MACE-MPA-0 (machine-learned potential) gives monoclinic Be3 Cd5 S7 Te1 (Cm, monoclinic) a V/N of 22 Å³ per atom.
r2SCAN+rVV10 predicts that monoclinic Al1 Cl6 Ni1 (C2/m, monoclinic) has a V/N of 21 Å³ per atom.
hybrid DFT (HSE06) predicts that tetragonal Pb2 Sb4 Si1 Sn1 (I-4, tetragonal) (at a pressure of 4.5 GPa) has a V/N of 26 Å³ per atom.
DFT-PBEsol predicts that stannite-type Cu₂MnSnS₄ (under uniaxial strain of -1% in the [001] direction) has a V/N of 20 Å³ per atom.
DFT-PBEsol predicts that tetragonal Cd1 Mg2 O5 Zn2 (I-4m2, tetragonal) has a V/N of 13 Å³ per atom.
DFT-PBEsol predicts that monoclinic As3 Ba1 W1 (C2/m, monoclinic) has a V/N of 28 Å³ per atom.
SevenNet-0 (machine-learned potential) predicts that tetragonal Fe1 Ir3 Zr4 (I4/mmm, tetragonal) has a V/N of 18 Å³ per atom.
DFT (r2SCAN) gives hexagonal Ge3 Hf5 (P6₃/mcm, hexagonal) a V/N of 19 Å³ per atom.
rev-vdW-DF2 predicts that hexagonal Al1 Ga2 N2 P1 (P6₃mc, hexagonal) has a V/N of 14 Å³ per atom.
GFN1-xTB (tight binding) predicts that Rh7Al (Fm-3m) (-2.25% biaxial strain in the (001) plane) has a V/N of 13 Å³ per atom.
GFN1-xTB (tight binding) predicts that trigonal ordered In₀.₅Ga₀.₅P (P3m1, trigonal) ((0001) biaxial strain, ε = -1.5%) has a V/N of 24 Å³ per atom.
SevenNet-0 (machine-learned potential) gives monoclinic Cd1 Cu1 F5 (C2/m, monoclinic) a V/N of 14 Å³ per atom.
DFT (r2SCAN) gives cubic C1 Pb1 Y3 (Pm-3m, cubic) ((110) biaxial strain, ε = +1.6%) a V/N of 24 Å³ per atom.
vdW-DF predicts that orthorhombic N2 Nb1 V1 (Pmm2, orthorhombic) has a V/N of 10 Å³ per atom.
hybrid DFT (HSE06) gives orthorhombic Ag2 Ge1 S1 Se2 (Cmc2₁, orthorhombic) a V/N of 25 Å³ per atom.
DFT-PBEsol predicts that tetragonal Ga1 Li3 Te4 (I-42m, tetragonal) (remark: doubtful: two programs disagree under PBEsol) has a V/N of 28 Å³ per atom.
MACE-MPA-0 (machine-learned potential) predicts that tetragonal As2 O1 Sr4 (I4mm, tetragonal) has a V/N of 28 Å³ per atom.
DFT (r2SCAN) gives Pd6CuAl2 (Fmmm) a V/N of 14 Å³ per atom.
DFT-PBEsol gives La3Y2LuO9 (P3m1) (-1.5% biaxial strain in the (10-10) plane) a V/N of 14 Å³ per atom.
DFT (r2SCAN) gives tetragonal Au1 Pt3 Zn4 (P4/mmm, tetragonal) a V/N of 15 Å³ per atom.
SevenNet-l3i5 (machine-learned potential) predicts that orthorhombic Fe1 Mn1 Ni2 (Pmmm, orthorhombic) (remark: not the ground state) has a V/N of 11 Å³ per atom.
DFT (r2SCAN) gives tetragonal Cu2 Nb1 (I4/mmm, tetragonal) a V/N of 14 Å³ per atom.
PBE0 predicts that Ag2In4BiSbS4 (C222) has a V/N of 28 Å³ per atom.
r2SCAN+D3(BJ)-ATM+SOC predicts that Li3MgIr4Zn4 (Cm) has a V/N of 14 Å³ per atom.
DFT-PBEsol predicts that MgAl2Se2S2 (C2) has a V/N of 23 Å³ per atom.
DFT-PBEsol predicts that tetragonal O4 Sn2 Ti1 (P4₂/mbc, tetragonal) has a V/N of 15 Å³ per atom.
PET-OMat-S (machine-learned potential) gives δ-Al₃Ni₂ (P-3m1, trigonal) a V/N of 14 Å³ per atom.
DFT-PBEsol gives rhombohedral Al4 Mn1 Pd2 (R-3m, rhombohedral) (non-spin-polarized) a V/N of 15 Å³ per atom.
BLYP predicts that trigonal Cu1 O6 Zn5 (P3m1, trigonal) (remark: doubtful) has a V/N of 13 Å³ per atom.
r2SCAN+rVV10 gives trigonal Nb1 Pt2 S1 Se5 (P3m1, trigonal) a V/N of 22 Å³ per atom.
DFT-PBEsol predicts that Ti6ZnGa (Pm-3) has a V/N of 16 Å³ per atom.
DFT-PBEsol predicts that tetragonal Mn4 Nb5 W1 (P4/mmm, tetragonal) has a V/N of 14 Å³ per atom.